Si2H6 adsorbed on amorphous Al2O3 with 7.2 OH per nm², coverage 0.90 per nm², intact
functional: r²SCAN+rVV10
remark: one small patch, and a learned potential made the glass; the surface is metastable, as it has a lower form
shortest nonbonded distance from adsorbate H to surface H: 1.85 Å
largest change in Si-H bond length on adsorption: 0.012 Å
largest change in Si-Si bond length on adsorption: -0.004 Å

the gas-phase dissociative electron attachment e⁻ + PI → P + I⁻
functional: PBE0-D3(BJ)//ωB97X-D3(BJ)
remark: not checked against measurements
thermochemical threshold energy at 0 K: -0.63 eV

slab model of the orthorhombic Pca21 ZrO2 (001) surface (free-standing, 6 cation layers), bulk polarization along c, both surfaces with 1 HF adsorbed apiece per 27 Å² cell, surface polarity assigned as cleaved
functional: r²SCAN+rVV10
remark: not checked against measurements; the film left that phase as it relaxed, and what it became depends on the search
mean cation Bader charge in cation layer 1 (counted from the polarization's positive face): 2.68 e
mean cation Bader charge in cation layer 2 (counted from the polarization's positive face): 2.67 e
mean cation Bader charge in cation layer 3 (counted from the polarization's positive face): 2.68 e
mean cation Bader charge in cation layer 4 (counted from the polarization's positive face): 2.68 e
mean cation Bader charge in cation layer 5 (counted from the polarization's positive face): 2.68 e
mean cation Bader charge in cation layer 6 (counted from the polarization's positive face): 2.67 e

gas-phase EI fragmentation SnCl3(NH2) + e⁻ → [SnCl2(NH2)]⁺ + Cl + 2e⁻
functional: r²SCAN-D4//ωB97X-D3(BJ)
remark: not checked against measurements
thermochemical threshold energy at 0 K: 11.63 eV

amorphous InGaZnO4 (cooled at 3 K/ps), O atom (neighbours Zn at 1.91 Å (which has 4 O), In at 2.07 Å (5 O), In at 2.07 Å (6 O); 2.41 Å from the defect) at interstitial H (charge 0; as H on metal; nearest metals Zn at 1.7 Å, Zn at 1.7 Å, Ga at 2.8 Å, In at 3.1 Å and In at 3.2 Å)
functional: HSE06 on r²SCAN geometries
remark: a learned potential made the glass; the structure isn't a minimum in HSE06; this form is never the stable one in HSE06
net s spin on the atom (in its PAW sphere): 0.005 electrons
net p spin on the atom (in its PAW sphere): 0.152 electrons

a-SiO2 slab with 4.1 surface OH per nm², isopropoxodimethylaluminium adsorbed on a full inhibitor layer of bis(dimethylamino)dimethylsilane (bound by SiMe2(NMe2)2 + H* → SiC4H12N* + C2H7N; 2.1 per nm²), surface cell area 1.45 nm²
functional: HSE06-D3(BJ)//r²SCAN+rVV10
remark: not checked against measurements; one patch of a glass that a learned potential made; the slab has a lower form
molecular adsorption energy (negative if bound): -1.37 eV

Mg substituting for Al at the Σ5 (310)[001] symmetric tilt grain boundary in CsCl-type RuAl, 1.18 solute atoms per nm²
functional: r²SCAN
shortest Mg-Ru distance: 2.59 Å
shortest Mg-Al distance: 2.59 Å
Bader charge of the Mg solute: 1.59 e
expansion normal to the boundary, relative to the clean one: 0.02 Å

monoclinic HfO2 in P21/c, C on O's site next to interstitial H, charge +3, at a 3-fold site of O, C1 symmetry, local vibrational mode: the 2nd highest of 5, a bend or wag of H across its bond to C
functional: RPBE at r²SCAN's lattice
harmonic wavenumber: 1253 cm-1

layer of adsorbed cyclopentadienyl (Cp) on the Si-terminated (111) surface of CoSi2, supercell area of 1.49 nm²
functional: RPBE//rev-vdW-DF2
remark: not checked against measurements; the thin slab's top layer has slid
mean formation energy per adsorbate (3.4 per nm², against CH4(g) and H2(g)): 7.17 eV

Si(111), with one H on each top Si atom, etch step (*Si)3SiF + HF(g) + NH3(g) → (*Si)2SiF2 + *SiH + NH3(g) (HF breaking the Si-Si back bond, with NH3 as the proton's relay), 1.15 nm² cell
functional: HSE06-D3(BJ)//r²SCAN+rVV10
remark: r2SCAN+rVV10 missed its lab check on barriers; a higher saddle may lie on the way; the saddle covers only a later part of the step
activation barrier (from the adsorbed state): 1.70 eV
transition-state energy (relative to the separated reactants): 0.78 eV

gas-phase reaction Sn(OH)2⁻ → Sn(OH)⁻ + OH
functional: ωB97M-V//ωB97X-D3(BJ)
remark: not checked against measurements
dissociation energy at 0 K: 3.80 eV

clean (111) facet of Cu, reaction [C2H3O2]* + Ru(dmbd)(CO)3 → [C2H3O2]Ru(dmbd)(CO)2* + CO (Ru(dmbd)(CO)3 = tricarbonyl(2,3-dimethylbutadiene)ruthenium) at a full inhibitor layer of acetic acid (bound by AcOH → C2H3O2* + ½ H2; 6.7 per nm²), less one molecule per cell,, 10 Pa gas pressure, 1.48 nm² cell
functional: transition-state theory on optB88-vdW//r²SCAN+rVV10
remark: not checked against measurements; an unconfirmed saddle; with estimated vibrations
Arrhenius activation energy of the reaction from the adsorbed state (250 °C): 2.03 eV
log10 of the rate constant of the reaction from the adsorbed state in s⁻¹ (250 °C): -8.5
log10 of the reverse rate constant in s⁻¹ (250 °C): 7.2
log10 of the reaction probability per collision (250 °C): -20.5

gas-phase reaction Zr(nPr)4 → Zr(nPr)3 + nPr
functional: ωB97M(2)//PBE0-D3(BJ)
remark: not checked against measurements
bond dissociation enthalpy at 298 K: 297.1 kJ/mol

Na + Re system (two neutral atoms in free space), lowest-lying state found, measured from the free-atom dissociation limit
functional: scalar-relativistic MP2
remark: not checked against measurements
interaction energy (0.3 Å apart): 5007.2 eV
interaction energy (0.35 Å apart): 3332.7 eV
interaction energy (0.4 Å apart): 2312.6 eV
interaction energy (0.45 Å apart): 1653.2 eV
interaction energy (0.5 Å apart): 1201.2 eV
interaction energy (0.6 Å apart): 652.3 eV

LaCu2 in P6/mmm
functional: RPBE
remark: not checked against measurements
Fermi surface area summed over both spins: 26.0 Å⁻²
mean Fermi velocity: 5.80 ×10⁵ m/s
density of states at the Fermi level: 0.638 states/(eV atom)

CoSi in P213, free-standing 0.75 nm diameter [111] nanowire, 32 atoms per repeat, as Co16Si16
functional: r²SCAN
remark: this method missed its lab check on elements' work functions; partly reconstructed from the ideal cut; magnetic here, unlike the bulk, perhaps spuriously; counted from a Fermi level inside its gap
work function: 4.50 eV